Simulation summary

LaAuGa2Al4 (P4/mmm), Cd substituting for Ga, 1 in 8 by MS0 -> density of states N(E) averaged over approximately E$_F$ ± 0.4 eV 0.241 states/eV per atom
CaLaCuSe2Te (Cmcm), Cl substituting for Te, 1 in 6 by MS-B86bl -> theoretical largest gap near E$_F$ 1.085 eV, theoretical gap between the highest occupied and lowest unoccupied levels 0.000 eV
orthorhombic Co$_5$NiCu$_{10}$ (Amm2, No. 38) by PET-OMat-S (machine-learned potential) -> shear modulus (VRH average) 58.98 GPa, VRH Young's modulus 157.5 GPa, highest Γ-point phonon frequency of the simulation cell 270.8 cm^-1, excess enthalpy over a mechanical mixture of Fmmm Ni$_3$Cu$_5$ and Fmmm Co$_3$Cu$_5$ 9.501 meV/atom, ν$_{VRH}$ 0.336, longitudinal sound velocity v$_l$ (polycrystalline) 5.163 km/s
(110) tetragonal BaPdCuGa$_2$ surface (P4/nmm, No. 129), 4.4 Å film by DFT-LDA -> density of states N(E) averaged over approximately E$_F$ ± 0.2 eV 0.452 states/eV per atom
tetragonal Ti$_2$Bi (I4/mmm, No. 139), Sn atom occupying a Bi lattice site (Sn$_{\mathrm{Bi}}$), 1 in 10 by HSE -> density of states N(E) averaged over approximately E$_F$ ± 0.4 eV 0.744 states/eV per atom
La2Cu2O5 (Pbam), (100) surface, 8.1 Å film by GGA-PBEsol -> surface energy σ 1.56 J m⁻²
(100) tetragonal ordered Mg$_{0.2}$Cd$_{0.8}$Se surface (I$\bar{4}$, No. 82), 14.4 Å film by r2SCAN+D3(BJ) -> electron affinity 4.78 eV
orthorhombic ordered Ga$_{0.375}$Al$_{0.625}$As (Pmm2, No. 25), Zn atom occupying a Ga lattice site (Zn$_{\mathrm{Ga}}$) (site 2 of 2), 1 in 6 by HSE -> theoretical largest gap near E$_F$ 1.776 eV, theoretical gap between the highest occupied and lowest unoccupied levels 0.000 eV
tetragonal Sn$_2$Ge$_5$Si$_5$ (P$\bar{4}$m2, No. 115), Sb atom occupying a Sn lattice site (Sb$_{\mathrm{Sn}}$), 1 in 4 by PET-OMat-S (machine-learned potential) -> energy of substitution 0.47 eV
(100) tetragonal VPd surface (P4/nmm, No. 129), 9.2 Å film by r²SCAN (remark: doubtful: the cells may be in different spin or electronic states, so their differences needn't come from the stated change) -> surface energy σ 1.92 J m⁻²
TaCo4Al3 (I4/mmm), (100) surface, 6.1 Å film by r2SCAN+rVV10 -> total magnetic moment per atom 0.34 Bohr magnetons per atom
tetragonal SrHfO$_3$ (I4/mcm, No. 140) by HSE -> unit-cell parameter a 5.746 Å, unit cell dimension c 8.289 Å
cubic BAs (F$\bar{4}$3m, No. 216) by M08-HX -> theoretical largest gap near E$_F$ 3.684 eV, theoretical gap between the highest occupied and lowest unoccupied levels 3.684 eV [measured: band gap 1.82 eV (zincblende)]
(110) tetragonal RhPt$_5$Pd$_4$ surface (P4/mmm, No. 123), 3.9 Å film by r2SCAN+SOC (remark: doubtful: it includes the strain energy of another functional's geometry) -> surface energy σ 2.03 J m⁻²
trigonal ZnGeWO$_6$ (P$\bar{3}$1c, No. 163) by evGW0@r2SCAN -> theoretical bandgap 4.02 eV
NiAu2Sb6 (P-31m), neutral Sb interstitial, 27-atom cell, from the pure elements by r²SCAN -> defect formation enthalpy ΔH$_f$ 1.06 eV
(001) HfGa2-type TiAl$_2$ surface, 6.0 Å film by DFT-LDA (remark: doubtful: it includes the strain energy of another functional's geometry) -> surface energy σ 1.86 J m⁻²
tetragonal Rh$_2$In$_2$Sn (P4/mbm, No. 127) by DFT-LDA (remark: doubtful: it includes the strain energy of another functional's geometry) -> formation enthalpy -0.28 eV atom⁻¹
(100) tetragonal ordered YAs$_{0.2}$Sb$_{0.8}$ surface (I4/mmm, No. 139), 4.3 Å film by HSE12 -> theoretical lowest direct bandgap 1.812 eV
orthorhombic Hf$_2$TiNi$_4$Si$_4$ (Immm, No. 71) by r²SCAN -> density of states N(E) averaged over approximately E$_F$ ± 0.4 eV 0.381 states/eV per atom
monoclinic PbSn$_2$HgTe$_4$ (P2/m, No. 10), In atom occupying a Sn lattice site (In$_{\mathrm{Sn}}$) (site 2 of 2), 25% In by HSEsol -> density of states N(E) averaged over approximately E$_F$ ± 0.4 eV 0.287 states/eV per atom
rhombohedral Nb$_2$CuAl$_3$ (R$\bar{3}$m, No. 166) by r²SCAN -> volume per atom 15.0 Å3/atom
MnFe4Ge3 (Im-3m) by HSE (remark: doubtful: it includes the strain energy of another functional's geometry) -> formation enthalpy 0.37 eV atom⁻¹
(10$\bar{1}$0) hexagonal Cu$_3$Ge surface (P6$_3$/mmc, No. 194), 13.6 Å film by GGA-PBEsol -> workfunction 4.69 eV [measured: Cu3Ge (Pmmn): work function 4.47 eV (epitaxial film on sapphire, average value, Kelvin probe force microscopy)]
Mo4Cr5 (I4/mmm), (110) surface, 12.6 Å film by HSEsol -> theoretical bandgap 0.00 eV
monoclinic Ni$_3$SiGe$_3$ (Cm, No. 8) by DFT-LDA (remark: doubtful: it includes the strain energy of another functional's geometry) -> excess enthalpy over a mechanical mixture of R$\bar{3}$m Ni$_3$Si$_4$ and R$\bar{3}$m Ni$_3$Ge$_4$ 1.197 meV/atom
(100) orthorhombic Sn$_2$Ge$_3$SeTe$_4$ surface (Imm2, No. 44), 4.2 Å film by r²SCAN -> surface energy σ 0.20 J m⁻²
rhombohedral Sr$_3$GeN$_3$ (R$\bar{3}$, No. 148), P atom occupying a Ge lattice site (P$_{\mathrm{Ge}}$), 1 in 6 by r2SCAN+D3(BJ) -> energy of substitution -1.74 eV
(110) tetragonal Ti$_2$RuNiSb$_2$ surface (I$\bar{4}$2d, No. 122), 4.2 Å film by HSE -> electron affinity 3.66 eV
tetragonal Cu$_2$CrSnS$_4$ (P$\bar{4}$2m, No. 111) by GGA-PBEsol -> volume per atom 19.6 Å3/atom
La$_3$RhSe$_2$, (001) slab, about 9 Å thick (on the ordered crystal's own axes), with Te for the outermost Se by HSE -> workfunction 3.45 eV
LaTeSe2O (P4/nmm) by r²SCAN -> volume per atom 23.9 Å3/atom